Calculated properties

compound; symmetry; case; method; remark; result; measured
half-Heusler PdScSb; F-43m; -; r2SCAN; -; energy of formation -1.2 eV/atom; -
hexagonal niobium phosphide (NbP); P-6m2; (11-20) surface, 6.7 Å slab; PBEsol; doubtful: it includes the strain energy of another functional's geometry; surface energy 2.6 J/m2; -
tetragonal AlIn2As3 (100); I-4m2; 10.5 Å slab; optB88-vdW; -; electron affinity 4.1 eV; -
TaWMoN3; P3m1; O substituting for N (next to 3 Mo and 3 Ta), 1 in 12; PBE; -; density of states within about 0.4 eV of the Fermi level 0.307 states/eV per atom; -
orthorhombic YLa2Se3; Immm; -; PBEsol; -; volume 26 Å³/atom; -
hexagonal gallium(II) sulfide (GaS); P-6m2; -; r2SCAN+D3(BJ); -; hole mass (harmonic mean over directions) 0.476 m_e; -
In3Ga3S3TeSe2; -; sheet; PBEsol; -; computed band gap 1.9 eV; -
ilmenite-type magnesium metasilicate; -; -; LDA; -; energy of formation -3.2 eV/atom; formation enthalpy = -1486.6 kJ/mol, or -3.0815 eV/atom (ilmenite, 298.15 K)